Q: What does r2SCAN give for Co3Ni2 (space group #123) ((110)-plane biaxial strain: +0.75%)?
A: The net magnetic moment is 1.4 μB per atom.
Measurements on unstrained Co0.6Ni0.4 (alloy, Fm-3m) find a saturation moment per atom of 1.33 μB.

Task: estimate the LDA result for CrF6InSn (space group #143).
Answer: net magnetic moment 0.3 μB per atom

Q: What does optB88-vdW give for AgCoI4 (space group #5)?
A: The net magnetic moment is 0.0 μB per atom.

Q: What does HSE06 give for Fe3As (space group Pm-3n)?
A: The net magnetic moment is 2.3 μB per atom.